Crystal; Case; Theory; Remark; Result
(101̄0) face of bare ruthenium; ordered monolayer of the amine C4H11N (R-NH2 → RNH2*, R = butyl), surface density 3.49 molecules per nm², 2 in each cell; r2SCAN+rVV10 on rev-vdW-DF2 geometries; not checked against measurements; "ΔE_rxn per molecule (vs uncoated surface + gas, negative if favourable) -1.74 eV; φ (uncoated substrate) 4.83 eV"
(110) face of bare copper; ordered monolayer of the phosphonic acid C18H39O3P (R-PO(OH)2 → RPO3H* + ½ H2, R = octadecyl), surface density 3.19 molecules per nm², 2 in each cell; BEEF-vdW on rev-vdW-DF2 geometries; "not checked against measurements; a thicker slab binds a little more weakly"; ΔE_rxn per molecule (vs uncoated surface + gas, negative if favourable) -2.52 eV
clean rutile GeO₂ (110) surface; ordered monolayer of the amine C12H27N (R-NH2 → RNH2*, R = dodecyl), surface density 4.2 molecules per nm², 3 in each cell; rev-vdW-DF2; "not checked against measurements; sensitive to the slab's thickness; not every molecule is bonded to the surface"; "ΔE_rxn per molecule (vs uncoated surface + gas, negative if favourable) -2.31 eV; area-normalized reaction energy with respect to the uncoated substrate and the vapor (negative values favorable) -9.7 eV/nm²"
clean anatase TiO₂(101) surface; ordered monolayer of the thiol C6H5F9S (R-SH → RS* + H*, R = 1H,1H,2H,2H-perfluorohexyl, H* on a surface anion), surface density 2.58 molecules per nm², 1 in each cell; rev-vdW-DF2; "not checked against measurements; protons moved, so the layer isn't quite the equation's product"; "ΔE_rxn per molecule (vs uncoated surface + gas, negative if favourable) -1.25 eV; area-normalized reaction energy with respect to the uncoated substrate and the vapor (negative values favorable) -3.2 eV/nm²"
(111) face of bare platinum; ordered monolayer of the alkyne C20H38 (R-C≡CH → RCC* + ½ H2, R = octadecyl), surface density 5 molecules per nm², 1 in each cell; optB88-vdW on rev-vdW-DF2 geometries; not checked against measurements; ΔE_rxn per molecule (vs uncoated surface + gas, negative if favourable) -3.17 eV
(111) face of bare aluminum; ordered monolayer of the thiol C11H25NS (R-SH → RS* + ½ H2, R = 11-aminoundecyl), surface density 4.15 molecules per nm², 2 in each cell; rev-vdW-DF2; "not checked against measurements; a thicker slab binds a little more weakly"; "ΔE_rxn per molecule (vs uncoated surface + gas, negative if favourable) -2.15 eV; area-normalized reaction energy with respect to the uncoated substrate and the vapor (negative values favorable) -8.9 eV/nm²"
clean rutile SnO₂ (110) surface; ordered monolayer of the phosphonic acid C11H23O3P (R-PO(OH)2 → RPO3H* + H*, R = undec-10-enyl, H* on a surface anion), surface density 4.66 molecules per nm², 2 in each cell; rev-vdW-DF2; "not checked against measurements; sensitive to the slab's thickness; not every molecule is bonded to the surface; protons moved, so the layer isn't quite the equation's product"; "ΔE_rxn per molecule (vs uncoated surface + gas, negative if favourable) -3.32 eV; area-normalized reaction energy with respect to the uncoated substrate and the vapor (negative values favorable) -15.5 eV/nm²"
(0001) face of bare titanium; ordered monolayer of the thiol C6H6S (R-SH → RS* + ½ H2, R = phenyl), surface density 3.85 molecules per nm², 2 in each cell; rev-vdW-DF2; "not checked against measurements; r2SCAN+rVV10's magnetism here may be an artefact; a ring has leant over, and binds through its carbons; a packing with broken molecules is lower, so the layer may not last; without spin, though the layer may be magnetic"; "ΔE_rxn per molecule (vs uncoated surface + gas, negative if favourable) -4.16 eV; area-normalized reaction energy with respect to the uncoated substrate and the vapor (negative values favorable) -16.0 eV/nm²"
unmodified NiAl (110) surface; ordered monolayer of the phosphonic acid C12H27O3P (R-PO(OH)2 → RPO3* + H2, R = dodecyl), surface density 4.33 molecules per nm², 1 in each cell; BEEF-vdW on rev-vdW-DF2 geometries; not checked against measurements; "ΔE_rxn per molecule (vs uncoated surface + gas, negative if favourable) -2.58 eV; φ (uncoated substrate) 4.93 eV"
bare wurtzite ZnO(10-10); ordered monolayer of the sulfonic acid C8H18O3S (R-SO3H → RSO3* + H*, R = octyl, H* on a surface anion), 2.98 molecules per nm², 1 per cell; optB88-vdW on rev-vdW-DF2 geometries; not checked against measurements; ΔE_rxn per molecule (vs uncoated surface + gas, negative if favourable) -3.76 eV
bare hexagonal La2O3(0001); ordered monolayer of the phosphonic acid C6H7O3P (R-PO(OH)2 → RPO3H* + H*, R = phenyl, H* on a surface anion), 4.99 molecules per nm², 2 per cell; optB88-vdW on rev-vdW-DF2 geometries; "not checked against measurements; protons moved, so the layer isn't quite the equation's product; includes a rearrangement of the surface"; ΔE_rxn per molecule (vs uncoated surface + gas, negative if favourable) -3.12 eV
bare tetragonal SrTiO3(001), SrO-ended; ordered monolayer of the phosphonic acid C4H11O3P (R-PO(OH)2 → RPO3H* + H*, R = butyl, H* on a surface anion), surface density 3.3 molecules per nm², 1 in each cell; BEEF-vdW on rev-vdW-DF2 geometries; "not checked against measurements; protons moved, so the layer isn't quite the equation's product"; ΔE_rxn per molecule (vs uncoated surface + gas, negative if favourable) -2.66 eV